{"formula": "monoclinic Cs3La3Te5S", "sg": "Cm", "xc": "DFT-PBEsol", "formation enthalpy [eV per atom]": -1.52}
{"formula": "tetragonal AgGaCl4", "sg": "I-4", "xc": "BEEF-vdW", "remark": "doubtful: it relaxed to a cell whose proportions differ from the given one's by over 8%", "formation enthalpy [eV per atom]": -1.08}
{"formula": "hexagonal Nb2BP", "sg": "P63/mmc", "xc": "DFT-r2SCAN", "formation enthalpy [eV per atom]": -0.94}
{"formula": "BaRhInSn", "sg": "R3m", "xc": "DFT-PBEsol", "formation enthalpy [eV per atom]": -0.48}
{"formula": "LaYFe2Ge2Si4", "sg": "Amm2", "xc": "DFT-HSE06", "formation enthalpy [eV per atom]": -0.31}
{"formula": "rhombohedral BaLa2SnO6", "sg": "R3", "xc": "MACE-MPA-0 (machine-learned potential)", "formation enthalpy [eV per atom]": -2.88}
{"formula": "rhombohedral C3Si11", "sg": "R3m", "xc": "PET-OMAD-S (machine-learned potential)", "formation enthalpy [eV per atom]": 0.25}
{"formula": "rhombohedral SiP", "sg": "R-3m", "experiment": "SiP (Cmc21): formation enthalpy -15 kcal/mol", "xc": "rev-vdW-DF2", "formation enthalpy [eV per atom]": -0.14}
{"formula": "trigonal AlSiTe3", "sg": "P-31m", "xc": "SCAN", "remark": "doubtful: it includes the strain energy of another functional's geometry", "formation enthalpy [eV per atom]": -0.29}
{"formula": "orthorhombic Hf2Zr2CN3", "sg": "Pmmm", "xc": "PET-OMAD-S (machine-learned potential)", "formation enthalpy [eV per atom]": -1.75}
{"formula": "hexagonal NbNi2", "sg": "P6/mmm", "xc": "rMS-RPBEl", "formation enthalpy [eV per atom]": -0.15}
{"formula": "rhombohedral NaMgZnBO3Br2", "sg": "R3", "xc": "DFT-r2SCAN", "formation enthalpy [eV per atom]": -2.18}